Computed values

When Al₂CCd [No. 194] (on the lattice of GaAl2C) is calculated with DFT (PBEsol), the B0 is 137 GPa.
When Cd₂PbSn₂Te₅ [No. 107] is calculated with DFT (PBEsol), the average DOS within approximately ±0.2 eV of the Fermi level is 0.182 states/eV per atom.
When MgZn2S2Se [I4mm] is calculated with PET-OMAD-S (machine-learned potential) (remark: without LO-TO splitting), the maximum zone-center phonon frequency (no LO-TO splitting) is 303 cm-1.
We ran rev-vdW-DF2+SOC on Fe₃MnTe₄ [No. 111] and found that its average DOS within approximately ±0.2 eV of the Fermi level is 1.196 states/eV per atom, its largest atomic spin magnetic moment is 2.842 μB and its maximum absolute local orbital moment is 0.187 μB.
We ran SevenNet-0 (machine-learned potential) on Ga₃GeNa₄ [No. 25] (remark: without LO-TO splitting) and found that its maximum zone-center phonon frequency (no LO-TO splitting) is 216 cm-1.
We ran optB88-vdW on As₂Sb₂Se₃Te₃ [No. 10] (remark: doubtful: the gap is so narrow that the bands may be crossed or inverted) and found that its computed direct gap Eg,dir is 0.126 eV.
We ran hybrid DFT (HSE06) on Ag₂AsF₅O [No. 44] (-1% biaxial strain in the (001) plane) and found that its computed band-gap energy is 3.32 eV.
We ran DFT-LDA on As₄Ca₂In₂Sr [No. 1] (P1 order) (remark: doubtful: it includes the strain energy of another functional's geometry) and found that its formation enthalpy is -0.81 eV per atom.
When CrNi₆Sb [No. 123] (+1.6% uniaxial strain along [110]) is calculated with r2SCAN-L, the average DOS within approximately ±0.2 eV of the Fermi level is 0.947 states/eV per atom, the spin polarization P close to the Fermi level is 37.90 % and the largest atomic spin magnetic moment is 2.272 μB.
When Ba₂GeSnZn₂ [No. 187] is calculated with LAK, the average DOS within approximately ±0.2 eV of the Fermi level is 0.209 states/eV per atom.
We ran DFT (PBEsol) on Cd₂S₂SeSn [No. 107] (-0.75% biaxial strain in the (110) plane) and found that its mean atomic volume is 21.7 Å3/atom.
We ran hybrid DFT (HSE06) on SrPd2AsP3 [Imm2] (-1.6% biaxial strain in the (010) plane) and found that its strain energy is 6.958 meV per atom and its average in-plane stress (tensile positive) is -3.566 GPa.
We ran DFT (PBEsol) on inverse spinel nickel gallate [No. 74] and found that its mean atomic volume is 10.1 Å3/atom.
When KRuO3 [R-3] (+4.5% biaxial strain in the (0001) plane) is calculated with DFT (PBEsol), the strain energy is 48.98 meV per atom and the average in-plane stress (tensile positive) is 12.12 GPa.
We ran OFR2 on CoNi₅Pt₂ [No. 139] (+1.5% uniaxial strain along [001], other dimensions held) and found that its average DOS within approximately ±0.2 eV of the Fermi level is 1.169 states/eV per atom, its spin polarization P close to the Fermi level is -66.85 % and its largest atomic spin magnetic moment is 1.959 μB.
When As₃AuO₆ [No. 10] is calculated with DFT (r2SCAN) (remark: doubtful: the gap is so narrow that the bands may be inverted), the electron effective mass is 0.61 m_0.
When Ti6Al3C2N [P6322] (-0.75% biaxial strain in the (0001) plane) is calculated with PET-OMat-S (machine-learned potential), the mean atomic volume is 13.6 Å3/atom.
When AgCu2In5 [Cm] (-1.6% biaxial strain in the (001) plane) is calculated with r2SCAN+SOC (remark: doubtful: the k-mesh, or the interpolation on it, may be too coarse), the average DOS within approximately ±0.2 eV of the Fermi level is 0.319 states/eV per atom.
We ran DFT (r2SCAN) on CuNi₄Pt₄ [No. 139] and found that its computed band-gap energy is 0.00 eV.
When C₂Co₆GaMg [No. 225] (+3% uniaxial strain along [111]) is calculated with DFT-LDA, the net magnetic moment μ is 0.00 μ_B/atom.
We ran DFT (r2SCAN) on AgCu₂FrS₂ [No. 12] (C2/m order with 67% unlike pairs) and found that its a is 9.882 Å, its b-axis length is 5.355 Å, its length of lattice vector c is 6.721 Å, its mass per unit volume is 4.876 g/cm³ and its mean NN distance is 2.446 Å.
When layered perovskite K₂O₇SrTa₂ (-2% uniaxial strain along [110]) is calculated with PET-MAD-S 1.6 (machine-learned potential), the strain energy is 3.674 meV per atom and the uniaxial stress (tension positive) is -4.097 GPa.
We ran SevenNet-0 (machine-learned potential) on CoNi7B4 [Amm2] (-1% uniaxial strain along [001]) and found that its strain energy is 0.721 meV per atom and its uniaxial stress (tension positive) is -2.624 GPa.
When F₆SrW [No. 225] (started as Fm-3m) is calculated with PET-MAD-S 1.6 (machine-learned potential), the formation enthalpy is -3.12 eV per atom.
When CTa₂Zn [No. 166] is calculated with DFT (PBEsol) (remark: without LO-TO splitting), the maximum zone-center phonon frequency (no LO-TO splitting) is 695 cm-1.
When silver pyrosilicate [No. 13] is calculated with hybrid DFT (HSE06), the computed direct gap Eg,dir is 1.705 eV.
When manganese(II) hexafluorotitanate [No. 225] (-1.5% biaxial strain in the (111) plane) is calculated with WC, the largest atomic spin magnetic moment is 4.417 μB, the E_MCA (positive: easy axis, negative: easy plane) is 0.000 meV per atom, the uniaxial magnetocrystalline anisotropy constant Ku (positive for easy axis) is 0.003 MJ/m³, the mL (most magnetic element) is 0.003 μB, the strain energy is 2.326 meV per atom and the average in-plane stress (tensile positive) is -1.011 GPa.
We ran vdW-DF2 on Ge3SiC6 [R3m] and found that its average DOS within approximately ±0.2 eV of the Fermi level is 0.141 states/eV per atom.
We ran revTPSS on As₂BIn₄P₃ [No. 44] and found that its strong-absorption edge at α = 10 × 10⁴ cm⁻¹ is 1.788 eV, its reflectance at 589 nm is 41.30 %, its real part of the complex refractive index at 589 nm is 4.326, its extinction coefficient k at 589 nm is 1.054, its real part of the complex refractive index at 193 nm is 1.166 and its extinction coefficient k at 193 nm is 2.442.
We ran AM05 on La₂Ni₃Sb₄Zn [No. 115] (+0.5% uniaxial strain along [110]) (remark: doubtful: the average over energy may be far from the value at the Fermi level itself, and can even change the other way) and found that its average DOS within approximately ±0.2 eV of the Fermi level is 0.403 states/eV per atom.
When AuCo₄Ta [No. 216] is calculated with hybrid DFT (HSE06) (remark: doubtful), the mean atomic volume is 13.6 Å3/atom.
When Hf₃N₈Si₃ [No. 146] is calculated with hybrid DFT (HSE06), the computed band-gap energy is 3.65 eV.